Relaxed structures from a DFT study of an N vacancy near the interface of amorphous Al2O3 on amorphous Si3N4

They can include metastable forms and reference structures, such as a clean host or a free molecule. Learned potentials proposed many of the starting structures, and made any amorphous part.

A periodic cell (Al104N143O156Si108, charge +3), relaxed in HSE06:
511
Lattice="11 11 0 -11 11 0 0 0 22.616" pbc="T T T"
Si 0.839 6.172 0.132
Si 0.851 17.225 0.136
Si -5.162 12.169 0.21
N -4.374 13.725 0.229
N 6.427 13.663 0.218
O 0.043 15.777 0.21
O 0.091 4.717 0.252
N 4.544 4.93 0.323
Si 5.688 12.129 0.265
N 4.446 15.856 0.295
N -0.273 1.926 0.427
N -0.299 12.931 0.361
N 0.101 21.249 0.445
O 0.043 7.529 0.517
N 0.113 10.262 0.466
O -0.028 18.539 0.506
Si -0.863 8.866 0.713
Al -9.003 9.901 0.736
Si -4.977 15.265 0.746
Si -0.894 19.911 0.699
N 2.297 3.23 0.771
Si 5.915 15.201 0.772
Al 1.957 9.993 0.916
Al -2.315 13.403 0.938
N 2.176 14.23 0.879
Al -2.156 2.361 0.996
O -2.311 11.568 1.142
O 8.5 11.574 1.091
Si -7.823 12.747 1.061
N 2.186 6.013 1.165
Si 3.003 12.758 1.245
N 2.139 17.046 1.199
Si 3.152 4.609 1.277
Si 3.247 7.308 1.322
N -4.122 9.166 1.316
N 6.753 9.158 1.34
N -9.025 11.62 1.308
Si 3.092 15.638 1.324
Si 3.263 18.328 1.398
Si 0.32 0.661 1.516
Si -0.048 11.66 1.525
N -2.257 6.029 1.682
N -2.156 17.014 1.666
N 5.944 11.477 1.84
N -4.887 11.641 1.794
N 1.756 11.65 1.899
N 2.489 8.649 2
N -8.556 8.691 2.016
Si -3.513 10.687 1.957
Si 7.455 10.72 2.018
N -4.599 4.658 2.34
Si 6.104 8.032 2.329
N -1.485 8.946 2.27
N -4.569 15.758 2.341
N -1.546 20.003 2.251
N -6.333 7.03 2.354
Si -5.184 8.388 2.461
N -6.957 12.897 2.538
N 4.546 7.273 2.638
Si -2.404 7.49 2.62
N 3.953 12.954 2.648
Si -2.158 18.427 2.648
N -2.178 3.139 2.694
Si -2.88 4.716 2.68
N -2.194 14.173 2.671
Si -2.823 15.761 2.675
N 3.664 4.498 2.988
N -6.207 9.639 3.045
Si -6.088 11.428 3.018
N 3.651 15.561 3.008
N -0.089 0.338 3.142
Si 4.883 11.628 3.127
N -0.372 11.445 3.172
Si 5.106 16.516 3.178
Si 5.102 5.35 3.283
N 7.207 7.35 3.309
N -3.975 7.539 3.304
Si 3.355 8.739 3.438
Si -7.838 9.322 3.441
Si -1.395 10.094 3.599
Si 9.698 10.145 3.59
N -2.999 10.702 3.618
N 8.074 10.775 3.637
N 3.842 10.343 3.712
Si 1.21 11.923 3.706
Si -7.651 13.918 3.733
Si 3.337 14.057 3.793
N -8.183 10.976 3.892
N 1.67 2.536 3.974
N 1.679 13.537 3.986
N -1.752 7.17 4.142
Si -9.686 11.863 4.077
N 0.418 15.946 4.145
N -1.376 18.237 4.075
N 0.352 4.98 4.154
Si -2.118 14.103 4.435
N -2.539 15.984 4.45
Si -2.103 3.116 4.456
N -2.569 4.918 4.462
N -5.399 11.733 4.535
N 5.713 11.863 4.546
Si -0.904 5.821 4.72
Si -3.702 6.521 4.679
Si -0.765 16.844 4.745
N -5.261 5.693 4.777
N -5.267 16.606 4.832
Si -3.711 17.358 4.754
Si 0.718 3.617 4.998
Si -3.798 11.443 4.951
Si 7.279 11.482 5.014
Si 0.726 14.591 5.014
N 2.833 8.591 5.059
N -8.229 8.815 5.107
N -0.916 9.453 5.096
N 1.422 10.982 5.157
N -0.95 20.533 5.157
Si 3.043 10.361 5.313
N -3.294 13.186 5.267
N 7.762 13.191 5.337
N -6.976 13.805 5.345
N 4.04 13.845 5.365
N -0.729 2.81 5.511
N -0.75 13.836 5.495
Si -8.278 10.508 5.586
Si -1.622 19.003 5.631
Si -1.714 8.013 5.709
N -9.828 11.268 5.697
Si -6.108 12.399 5.892
Si 4.945 12.464 5.913
N -3.343 18.496 5.943
N -3.419 7.506 6.035
Si 0.088 10.379 6.135
N -0.737 6.699 6.216
N -3.716 10.348 6.315
N 7.223 10.31 6.339
N -0.731 17.688 6.261
Si 5.25 16.56 6.407
Si -0.104 21.433 6.368
N 1.513 3.748 6.535
Si 5.239 5.491 6.484
Si 2.998 7.756 6.511
N 3.865 11.27 6.507
N 1.52 14.735 6.534
Si 2.979 18.846 6.48
N -7.176 11.286 6.608
Si 3.174 3.43 6.716
N 4.696 7.196 6.73
N -6.346 7.262 6.718
Si 3.194 14.478 6.721
Si -3.783 13.873 6.806
Si 7.235 13.93 6.833
N -1.057 11.486 6.891
N 3.821 4.927 7.091
Si -3.815 8.726 7.101
Si 7.208 8.664 7.077
N 9.757 11.514 7.057
N 3.834 15.982 7.057
Si -0.931 2.177 7.187
N 1.887 6.686 7.249
N -4.935 12.632 7.153
N 6.095 12.659 7.185
Si -0.897 13.158 7.152
N 1.877 17.738 7.245
N -4.664 15.356 7.269
N 6.321 15.395 7.258
Si -2.469 10.708 7.434
N -2.104 8.978 7.528
N 0.577 9.411 7.473
Si 8.39 10.691 7.547
Si 0.2 6.487 7.562
N 8.835 8.982 7.617
Si 0.208 17.508 7.61
N 0.475 20.42 7.615
N -2.336 2.893 7.847
N -7.786 8.993 7.834
N 3.273 8.961 7.79
N -2.335 13.809 7.811
Si 3.561 11.806 8.143
N -7.482 13.506 8.133
N 3.541 13.507 8.096
Si 0.894 3.925 8.172
Si -6.415 8.017 8.239
Si 4.615 7.97 8.247
Si -7.442 11.812 8.219
Si 0.905 14.928 8.165
Si 2.963 5.804 8.285
Si 2.979 16.848 8.255
N 0.284 2.374 8.49
N -0.28 5.086 8.49
Si -0.727 8.89 8.508
N 0.292 13.375 8.471
N -0.276 16.071 8.495
N 6.24 8.4 8.553
N -4.793 8.479 8.563
Si -9.149 9.645 8.637
Si 1.903 9.64 8.562
Si -0.808 19.856 8.615
N 2.071 11.315 8.729
N -8.923 11.311 8.828
Si -4.674 12.065 8.772
Si 6.289 12.114 8.823
N -0.247 7.402 8.932
N -3.272 11.03 8.942
N 7.63 11.027 9.044
Si 6.075 15.074 9.033
N -0.296 18.369 8.996
N 2.173 4.574 9.112
Si -4.924 15.019 9.052
N 2.199 15.585 9.069
N -6.172 11.44 9.34
N 4.786 11.456 9.325
N 3.861 6.865 9.389
N 3.861 17.899 9.392
Si -2.683 3.247 9.504
N -4.251 13.499 9.547
Si -2.666 14.207 9.477
Si 3.295 3.398 9.611
N -3.464 4.811 9.598
N 6.727 13.549 9.572
Si 3.313 14.408 9.581
N -3.459 15.769 9.591
Si 1.214 1.52 9.697
Si 1.236 12.512 9.656
N -1.009 9.836 9.846
Si -0.39 6.089 9.947
N -6.296 15.282 10.011
N 4.699 15.312 9.992
Si -0.394 17.032 9.976
N -1.067 20.801 9.952
N 1.664 9.152 10.197
Si 6.232 8.422 10.294
Si -4.776 8.452 10.296
N 1.628 20.14 10.268
Si -2.545 10.325 10.367
Si 8.405 10.324 10.438
N 2.375 2.419 10.645
N 2.392 13.413 10.602
Al -7.899 8.124 10.71
Al 3.103 8.107 10.686
N -1.63 3.066 10.841
O 6.332 6.73 10.834
O -4.669 6.765 10.833
N 4.734 9.093 10.811
N -1.605 14.055 10.812
Si -3.295 5.768 10.897
O -1.771 6.274 10.879
N -6.262 9.108 10.87
Si 0.345 10.028 10.896
Si 4.607 10.838 10.91
Si -6.375 10.856 10.93
Si -3.308 16.716 10.905
O -1.767 17.178 10.928
N 0.296 0.821 10.989
N 0.337 11.814 10.966
Al 4.601 16.808 11.044
Si 0.315 21.032 10.956
Al 4.6 5.788 11.05
O 0.733 5.963 11.07
O 0.745 16.909 11.079
N 7.503 9.042 11.203
N -3.47 9.068 11.162
Si -1.137 1.591 11.578
N -2.291 11.412 11.627
Si -1.105 12.583 11.55
N 8.676 11.422 11.678
O 3.464 6.898 11.937
O -7.698 11.096 11.936
O 3.283 11.08 11.915
O 3.466 17.903 11.947
N 5.69 11.435 12.095
N -5.287 11.453 12.098
O -0.036 9.496 12.328
Al -8.323 12.745 12.333
Al 2.67 12.741 12.297
Al -1.765 3.984 12.446
O -3.29 5.009 12.435
Al -1.751 14.981 12.421
O -3.316 15.958 12.44
O -0.024 20.544 12.413
O 4.977 5.159 12.805
Al 0.953 5.798 12.765
Al -3.608 11.305 12.845
O 4.992 16.16 12.795
Al 0.952 16.796 12.779
Al 7.358 11.305 12.881
Al -3.681 8.47 12.95
Al 7.3 8.465 12.979
O -6.992 13.762 13.098
O 3.995 13.765 13.067
O -1.176 2.315 13.197
O -1.153 13.305 13.169
O -0.418 4.701 13.253
O 2.003 15.442 13.349
O -0.421 15.695 13.26
O 2.002 4.441 13.351
Al -6.258 10.243 13.357
Al 4.719 10.248 13.361
Al -5.62 12.753 13.421
Al 5.352 12.754 13.414
O -4.822 7.25 13.46
O 6.168 7.235 13.468
Al -6.683 7.272 13.479
Al 4.307 7.256 13.478
Al -1.051 9.711 13.646
O 1.438 1.703 13.72
O 1.163 7.173 13.727
O 1.447 12.701 13.699
O 1.146 18.177 13.734
Al -1.075 20.729 13.703
Al -4.493 5.5 13.809
O -2.114 8.262 13.789
Al -4.5 16.486 13.812
O -2.132 19.275 13.817
Al 0.645 3.364 13.92
Al 3.692 4.399 13.941
O -7.057 8.873 13.927
O 3.93 8.863 13.901
O -4.366 9.856 13.862
O 6.608 9.855 13.881
O -3.882 12.774 13.893
O 7.082 12.779 13.911
Al 0.653 14.36 13.914
Al 3.698 15.405 13.926
O -2.233 10.898 14.22
O 8.734 10.907 14.259
O -6.495 11.582 14.467
O 4.476 11.588 14.466
O 3.833 6.167 14.789
O 0.296 9.861 14.811
Al -2.184 12.701 14.814
Al 8.793 12.71 14.84
O 3.824 17.17 14.771
O 0.266 20.869 14.879
Al 0.884 8.198 15.012
Al 1.002 11.526 15.026
Al 0.87 19.206 15.018
O -3.139 5.971 15.088
Al -10.017 11.539 15.058
O 5.955 15.284 15.148
O -3.146 16.968 15.09
O -5.046 15.268 15.15
Al -2.183 7.425 15.386
Al -2.199 18.426 15.405
O -2.264 3.423 15.493
Al -3.529 10.254 15.525
Al 7.447 10.263 15.544
O -2.253 14.419 15.473
O 3.385 14.683 15.648
O -0.516 1.256 15.726
O 0.543 3.564 15.697
O 3.377 3.68 15.666
O -0.485 12.245 15.706
O 0.555 14.578 15.691
O -0.475 7.404 15.959
O -0.489 18.4 15.961
O -8.673 11.131 16.109
O 2.324 11.118 16.105
Al -3.546 4.573 16.182
Al 3.09 6.764 16.235
O 2.189 8.284 16.202
Al -6.743 11.246 16.178
Al 4.245 11.255 16.188
Al -3.541 15.564 16.175
Al 3.097 17.769 16.224
O 2.177 19.279 16.205
O -2.903 8.764 16.324
O 8.07 8.768 16.343
O -4.964 10.672 16.439
O 6.011 10.689 16.437
O -2.832 11.859 16.403
O 8.142 11.866 16.433
Al -6.06 14.452 16.49
Al 4.944 14.461 16.49
O 1.745 5.683 16.593
Al -0.94 14.582 16.63
O 1.76 16.684 16.632
Al -0.949 3.574 16.654
Al 1.963 3.934 16.691
Al 1.982 14.928 16.69
O -6.109 12.751 16.867
O 4.857 12.76 16.884
Al 0.159 6.29 17.178
Al 0.161 17.29 17.168
Al -8.688 9.721 17.264
Al 2.311 9.719 17.268
Al -1.101 11.807 17.341
Al -4.38 12.292 17.263
Al 6.587 12.297 17.284
O -1.237 16.195 17.348
O -1.224 5.189 17.354
Al 9.864 11.817 17.362
O -4.17 14.185 17.356
O 6.797 14.186 17.357
O -4.213 5.669 17.573
O -7.032 10.109 17.581
O 3.955 10.132 17.615
O -4.234 16.678 17.564
O 4.143 17.836 17.639
O 4.113 6.836 17.675
O -1.409 13.49 17.944
O -1.445 2.497 17.977
O -1.486 10.191 18.065
O 9.477 10.214 18.112
O -6.451 15.14 18.087
O 4.527 15.162 18.077
Al -5.169 6.967 18.225
Al 5.817 6.978 18.228
Al -2.827 8.944 18.204
Al 8.141 8.97 18.211
O 1.475 3.437 18.326
O -4.649 8.603 18.306
O 6.314 8.626 18.346
O 1.506 14.402 18.312
O 0.433 0.815 18.37
O 0.456 11.792 18.395
O 1.304 9.261 18.599
Al -5.593 10.104 18.609
O 1.283 20.286 18.589
Al 5.357 10.121 18.68
Al -4.698 15.313 18.721
Al 6.283 15.319 18.738
O 0.813 6.431 18.801
O -2.056 7.449 18.847
O -4.293 11.383 18.825
O 0.714 17.459 18.817
O 6.661 11.39 18.857
O -2.114 18.478 18.859
Al 3.608 6.256 19.309
Al -0.08 10.258 19.259
Al -1.805 16.785 19.348
Al 3.632 17.254 19.273
Al -0.07 21.304 19.287
Al 1.45 1.912 19.413
Al -1.858 5.762 19.385
Al 1.459 12.921 19.421
Al -1.843 3.16 19.529
Al -1.815 14.163 19.485
O -3.127 4.469 19.619
Al -7.002 14.383 19.638
Al 3.97 14.399 19.625
O -3.1 15.486 19.599
O -7.758 12.805 19.695
O -0.696 4.467 19.791
O -5.672 6.172 19.837
O 5.326 6.177 19.847
O 3.241 12.812 19.756
O -0.675 15.46 19.767
Al 1.225 18.847 19.838
Al 1.073 4.789 19.892
Al 1.228 7.817 19.854
Al 1.072 15.831 19.922
O 2.907 15.828 19.949
O 2.928 4.803 19.978
O 3.037 18.75 19.962
O 3.037 7.745 20.053
O -3.058 9.438 20.143
O -6.484 10.18 20.149
O 7.909 9.475 20.201
O 4.428 10.205 20.213
O 5.648 14.431 20.186
O -5.318 14.459 20.207
Al -3.124 11.301 20.276
Al 7.852 11.328 20.306
O -2.894 13.098 20.349
O -0.171 8.778 20.409
O -1.244 11.238 20.444
O 8.068 13.101 20.395
O -0.183 19.806 20.416
O 9.744 11.276 20.48
Al -1.82 8.167 20.61
Al -1.827 19.188 20.614
O -9.619 11.534 20.697
O 1.389 11.563 20.761
O 1.022 3.139 20.923
Al -7.676 11.363 20.945
O 1.039 14.18 20.938
Al 3.245 11.379 21.016
O -1.965 6.438 21.109
O -1.887 17.453 21.079
O 1.101 6.293 21.152
Al -6.929 8.714 21.151
Al 4.033 8.752 21.215
Al -3.778 14.432 21.192
O 1.117 17.337 21.154
Al 7.133 14.386 21.253
O 5.868 8.127 21.433
O -5.142 8.099 21.475
Al -0.078 0.526 21.696
Al 5.362 6.354 21.75
Al -0.106 11.518 21.676
Al -5.739 6.342 21.843
O -4.236 11.118 21.795
O 6.609 11.1 21.816
O -8.133 9.795 21.875
Al 7.029 9.297 22.041
O 2.821 9.8 22.032
Al -3.951 9.255 22.098
O -4.239 5.251 22.217
O -4.14 16.317 22.229
O -2.121 8.777 22.29
O -2.222 14.737 22.262
O -2.192 19.762 22.32
O -2.312 3.715 22.356
N -6.803 12.233 22.39
Al -2.381 5.483 22.543
O -7.161 7.449 22.46
O 3.973 7.457 22.511
Al -2.173 16.474 22.513
Si 0.787 3.251 22.57
N 3.98 12.147 22.585
Si 0.732 14.283 22.569
